* the reaction SiI3N(C(CH3)(NCH3))(CH3)* → SiI2N(C(CH3)(NCH3))(CH3)* + I* on Co/Si-terminated CoSi(100): harmonic transition-state theory on rev-vdW-DF2 (remark: this method missed its lab check on barriers; the saddle is mainly another motion than the bond's breaking) log10 of the backward rate constant in s⁻¹ (300 °C, per site at unit coverages) -3.7, log10 of the reaction probability per collision from the gas (300 °C) 0.0
* amorphous InGaZnO4, Zn atom (bonded to 4 O and 1 H; to 4 O without the defect; 1.77 Å from the defect) at interstitial H (charge -1; as H on metal; nearest metals Zn at 1.6 Å, Zn at 1.8 Å, In at 2.7 Å, In at 2.7 Å and Zn at 3.2 Å): LAK on r2SCAN geometries (remark: such values missed their lab check; a learned potential made the glass; usually not the lowest form at this charge; includes a lasting rearrangement of the glass) quadrupole coupling C_Q of ⁶⁷Zn -13.3 MHz
* cyclo[CCHCHCHCHCH] adsorbed on Si-terminated tetragonal MoSi2(112) precovered with 16.9 Si per nm², 1.24 nm² cell: r2SCAN+rVV10//rev-vdW-DF2 (remark: the same calculation in rev-vdW-DF2 missed its lab check on clean surfaces; the surface itself rearranges; the layer rearranges into a lower form than its reference; the layer has a lower arrangement that the search missed) formation energy (against CH4(g) and H2(g)) 6.30 eV, change in adsorption energy from the clean surface (positive if weaker) -0.23 eV
* the aqueous oxidation of the In-Sb bond of InCl2(H2O)-SbH2 (a cluster model of InSb) by Br2, 3 further explicit waters, etchant at 1 mol/L, one-step oxidation: r2SCAN-D4/SMD//B3LYP-D4 (remark: this method missed its lab check; the change with temperature is unreliable; rough, as its top isn't a saddle; B3LYP-D4 and ωB97M-V disagree, so the saddle may be misplaced; the metal has fewer neighbors than in many solids, so may react far more easily than its film; the metal may hold too few waters; ωB97M-V's barriers on metals are below measured ones) log10 of the Eyring rate per bond in s⁻¹ (80 °C, 1 mol/L of etchant) 10.0
* monoclinic HfO2 (P21/c), interstitial B, charge -2, spin 1/2, about C1 symmetry, nucleus: Hf with 7 O at 2.12 to 2.34 Å and 1 B at 2.26 Å, 2.26 Å from the atom with the most spin: HSE06 (remark: hardly checked against measurements for such a metal; this charge is never the stable one; the orbital term is left out, and may be large; the isotropic part lacks core polarization) principal ¹⁷⁷Hf hyperfine value (smallest in size) 8.17 MHz, principal ¹⁷⁷Hf hyperfine value (middle in size) 9.66 MHz, principal ¹⁷⁷Hf hyperfine value (largest in size) 16.8 MHz
* α-cristobalite SiO2(101) with 4.9 single silanols per nm², band of the bend of OH bonded to Si (mixed with the rock of CH3 bonded to N; the higher in wavenumber of 2 such; one mode per cell) at the reacting site before the step O-Hf(C5H5)(NMe2)2* → O-HfH(C5H5)(NMe2)* + MeN=CH2 (earlier: HfCp(NMe2)3 binds at O-H and loses NMe2 as HNMe2), 1.6 nm² cell: r2SCAN+rVV10 (remark: such values missed their lab check in r2SCAN+rVV10) harmonic wavenumber 1186 cm-1
* wurtzite ZnO doped with La (4.17% of cation sites), charge-compensated by cation vacancies (2.08% of cation sites), fully relaxed, single Zn45La2O48 SQS: PBEsol (remark: not checked against measurements) longitudinal sound speed along c at open circuit 6.02 km/s
* gas-phase reaction VOCl3 + H2O → VOCl2(OH) + HCl: PBE0-D3(BJ) magnitude of the transition state's imaginary frequency 591 cm-1, O-H distance in the transition state (breaking bond) 1.345 Å, V-Cl distance in the transition state (breaking bond) 2.730 Å, Cl-H distance in the transition state (forming bond) 1.429 Å, V-O distance in the transition state (forming bond) 1.882 Å
* parallel H-MoTe2 homobilayer along the lateral displacement pathway from AbA BcB to AbA CaC, out-of-plane pressure of 8 GPa, stacking labeled bottom to top, anions in uppercase: rev-vdW-DF2 (remark: not checked against measurements; sensitive to the choice of valence shells) sliding barrier 94.49 meV per unit cell, sliding barrier per area 8.792 meV/Å², peak interlayer shear stress 2156 MPa
* hydroxyl-terminated wurtzite ZnO(0001) with bridging OH at a surface density of 5.6 nm⁻², surface O atom (bonded to H and 2 Zn; accepting an H bond from O; 0.3 Å above the adsorbate-free surface's top heavy atom) beside reacted HBr (split into Br (on Zn) and H (on O)), surface coverage 0.92 nm⁻²: PBEsol ΔSCF on r2SCAN+rVV10 geometries (remark: its lab check passed, but had no case like this; the slab has an unscreened polarization field; the slab's own field lowers the top's lines by roughly 0.2 eV against the substrate's; other products may be lower) core-level O 1s binding energy (from the vacuum level of the adsorbate-free surface, calibrated to one measured line) 534.80 eV, core-level O 1s binding-energy shift (relative to the substrate's own line) 1.27 eV
* a regular Si-O bond near the interface of orthorhombic Hf0.5Zr0.5O2(100) on amorphous SiO2, 0.6 Å into the amorphous SiO2 from interface 1, total charge 0, reaction: among the atoms of Si-O + HF, a step that breaks Hf-O, Hf-O, Si-O, Si-F and O-H and forms Hf-O, Hf-O, Si-F, Si-O and O-H: HISS + transition-state theory with a kT/h prefactor (remark: one path at one site in one model; a more direct path may be much lower; may include a change elsewhere in the stack; more than one step, with one saddle converged; not checked against measurements) log10 of the zero-point-corrected forward rate per second (at 125 °C) -15.7, log10 of the zero-point-corrected forward rate per second (at 400 °C) -3.8, log10 of the zero-point-corrected reverse rate per second (at 125 °C) 10.5, log10 of the zero-point-corrected reverse rate per second (at 400 °C) 11.7
* reaction ScCl* → Sc* + Cl* on Sc/Si-terminated ScSi(010) (axes c < a < b): harmonic transition-state theory on r2SCAN+rVV10//rev-vdW-DF2 (remark: the same calculation in rev-vdW-DF2 missed its lab check on barriers; the program warned about an electronic state) log10 of the forward rate constant in s⁻¹ (200 °C) 3.7, log10 of the forward rate constant in s⁻¹ (300 °C) 5.3, log10 of the forward rate constant in s⁻¹ (400 °C) 6.4, log10 of the backward rate constant in s⁻¹ (300 °C, per site at unit coverages) 11.6
* the aqueous cleavage of the Si-N bond of SiF3-NH2 (a cluster model of silicon nitride) by OH⁻, 3 further explicit waters, etchant at 1 mol/L, associative path: B3LYP-D4/C-PCM (remark: this method missed its lab check; ωB97M-V's Si-N barriers are far below those from measured etch rates) Gibbs energy rise at 25 °C (between the two points that set ωB97M-V's barrier) 37.7 kJ/mol
* gas-phase reaction YCp3(C2H4) → YCp3 + C2H4: ωB97M(2)//PBE0-D3(BJ) (remark: not checked against measurements) bond dissociation enthalpy at 298 K 18.1 kJ/mol
* a free-standing (110) film of 6 cation layers cut from tetragonal (P42/nmc) Hf0.5Zr0.5O2, indexed on a 3.6 × 3.6 × 5.2 Å cell, Hf and Zr in alternate planes, 2×1 cell, bare, held to its symmetry: LDA on r2SCAN+rVV10 geometries (remark: not checked against measurements; keeps its phase only while its symmetry is held) surface energy (mean of both faces) 2.19 J/m², energy relative to the bulk monoclinic (P21/c) phase 682.3 meV per cation, magnitude of the difference between its faces' vacuum levels 0.00 eV
* bixbyite In2O3 (Ia-3), S on O's site, charge +3, spin 1/2, about C1 symmetry, nucleus: In with 5 O at 2.07 to 2.20 Å and 1 S at 2.61 Å, 2.61 Å from the atom with the most spin: HSE06 (remark: this charge is never the stable one; the isotropic part lacks core polarization) principal ¹¹⁵In hyperfine value (smallest in size) -70.9 MHz, principal ¹¹⁵In hyperfine value (middle in size) -72.3 MHz, principal ¹¹⁵In hyperfine value (largest in size) -76.2 MHz